{"compound": "CoFe7B16", "space_group": "Pm", "method": "r2SCAN", "remark": "the magnetic order is undecided", "highest magnetic moment on any atom [μB]": 0.60, "Js [T]": 0.06, "absolute DOS spin polarization at EF [%]": 71, "energy by which FM order is favored over the best competing order [meV per magnetic atom]": 1}
{"compound": "HfMn2Se4", "space_group": "P2/m", "method": "r2SCAN+rVV10", "highest magnetic moment on any atom [μB]": 4.30, "Js [T]": 0.00, "energy by which FM order is favored over the best competing order [meV per magnetic atom]": -190}
{"compound": "Fe11MoTb", "space_group": "Imm2", "method": "r2SCAN", "remark": "4f moments left out", "highest magnetic moment on any atom [μB]": 2.95, "Js [T]": 1.74, "absolute DOS spin polarization at EF [%]": 4, "energy by which FM order is favored over the best competing order [meV per magnetic atom]": 63}
{"compound": "TiNiGeO5", "space_group": "P-1", "method": "r2SCAN+U", "highest magnetic moment on any atom [μB]": 1.68, "Js [T]": 0.00, "energy by which FM order is favored over the best competing order [meV per magnetic atom]": -1.9}
{"compound": "RuY2O6", "space_group": "P2_12_12_1", "method": "r2SCAN", "highest magnetic moment on any atom [μB]": 0.95, "Js [T]": 0.00, "energy by which FM order is favored over the best competing order [meV per magnetic atom]": -12}
{"compound": "MoInO3", "space_group": "P-1", "method": "r2SCAN", "highest magnetic moment on any atom [μB]": 1.17, "Js [T]": 0.00, "energy by which FM order is favored over the best competing order [meV per magnetic atom]": -289}
{"compound": "FeAuSi2", "space_group": "P4/mmm", "method": "r2SCAN", "highest magnetic moment on any atom [μB]": 1.41, "Js [T]": 0.00, "absolute DOS spin polarization at EF [%]": 0.00, "energy by which FM order is favored over the best competing order [meV per magnetic atom]": -35}
{"compound": "FeCuAgO2ClF", "space_group": "P4/nmm", "method": "r2SCAN+U", "highest magnetic moment on any atom [μB]": 3.79, "Js [T]": 0.00, "energy by which FM order is favored over the best competing order [meV per magnetic atom]": -121}
{"compound": "LaCuO3", "space_group": "Pm-3m", "method": "r2SCAN+U", "highest magnetic moment on any atom [μB]": 0.77, "Js [T]": 0.00, "energy by which FM order is favored over the best competing order [meV per magnetic atom]": -137}
{"compound": "RuSnBaO5", "space_group": "R3m", "method": "r2SCAN", "highest magnetic moment on any atom [μB]": 1.19, "energy by which FM order is favored over the best competing order [meV per magnetic atom]": -32}
{"compound": "LaMnFeCrN4", "space_group": "I-4", "method": "r2SCAN", "highest magnetic moment on any atom [μB]": 3.15, "Js [T]": 0.24, "absolute DOS spin polarization at EF [%]": 100, "energy by which FM order is favored over the best competing order [meV per magnetic atom]": -131}
{"compound": "RuTiO4", "space_group": "I4_1/a", "method": "r2SCAN", "highest magnetic moment on any atom [μB]": 0.99, "Js [T]": 0.00, "energy by which FM order is favored over the best competing order [meV per magnetic atom]": -144.7}